Computed values

r²SCAN run on Al4Sb2O9 (space group Pbam) finished: elastic constant C11 = 195 GPa, elastic constant C12 = 88.0 GPa, elastic constant C13 = 66.9 GPa, elastic constant C22 = 197 GPa, elastic constant C23 = 78.2 GPa, elastic constant C33 = 272 GPa
r²SCAN run on Sr2Pd4PtSb3 (space group P-4m2, no. 115) finished: density of states at the Fermi energy = 0.52 per eV per atom
r2SCAN+rVV10 run on AgIn2AsSe2 (space group I-4m2, no. 119) finished: DOS-weighted average of E − E_VBM over occupied As 4s states = -10.85 eV, n(As 4p) per atom summed over filled states = 3.8, DOS-weighted average of E − E_VBM over occupied As 4p states = -2.84 eV, n(Se 4p) per atom summed over filled states = 4.7, DOS-weighted average of E − E_VBM over occupied Se 4p states = -2.91 eV
r²SCAN run on Ba3ScSb2O9 (space group P-3m1, no. 164) finished: average atomic basin volume of barium from Bader analysis = 22.0 Å³, average atomic basin volume of scandium from Bader analysis = 8.3 Å³, average atomic basin volume of antimony from Bader analysis = 10.1 Å³, average atomic basin volume of oxygen from Bader analysis = 13.4 Å³
r²SCAN run on Ba5AgIn4 (space group P4/mmm) finished: mean atoms-in-molecules (AIM) charge on Ba = 1.12 e, mean atoms-in-molecules (AIM) charge on Ag = -1.09 e, mean atoms-in-molecules (AIM) charge on In = -1.12 e
r²SCAN run on Cu2InRuO6 (space group P-1, no. 2) finished: E above hull = 76 meV/atom, energy of cohesion = 4.42 eV atom⁻¹, ρ_calc = 6.52 g/cm^3
r2SCAN+rVV10 run on ordered Ba0.5Ca0.5IrSi (space group P4mm, no. 99) finished: B_0 = 45 GPa
r²SCAN run on CaScMg4 (space group C2/m, no. 12) finished: n(Sc 3d) per atom summed over filled states = 2.1, barycentre of the filled part of the Sc 3d band referenced to the Fermi energy = -0.89 eV
r2SCAN+rVV10 run on Na2BaAg2Sb2 (space group R-3m, no. 166) finished: n(Ba 5p) per atom summed over filled states = 6.0, DOS-weighted average of E − E_VBM over occupied Ba 5p states = -14.07 eV, n(Ag 4d) per atom summed over filled states = 9.9, DOS-weighted average of E − E_VBM over occupied Ag 4d states = -5.01 eV, n(Sb 5s) per atom summed over filled states = 1.7, DOS-weighted average of E − E_VBM over occupied Sb 5s states = -9.47 eV
r²SCAN run on CoNi2Cu (space group R-3m, no. 166) finished: volume dependence of the magnetic moment, ∂ln m/∂ln V = 0.60, bulk modulus B = 204 GPa
r²SCAN run on Cu2(CH4N2S)(CN)2 (space group P21) finished: effective mass of holes at an angle of 15° to [101] = 4.1 m_e, m_h* (∥ b) = 5.7 m_e, effective mass of holes at an angle of 21° to [10−1] = 10 m_e
r2SCAN+rVV10 run on ordered Cs0.5Rb0.5CaSb (space group P4mm, no. 99) finished: n(Cs 5p) per atom summed over filled states = 6.0, DOS-weighted average of E − E_VBM over occupied Cs 5p states = -8.96 eV, n(Rb 4p) per atom summed over filled states = 6.0, DOS-weighted average of E − E_VBM over occupied Rb 4p states = -11.74 eV, n(Sb 5s) per atom summed over filled states = 1.8, DOS-weighted average of E − E_VBM over occupied Sb 5s states = -7.38 eV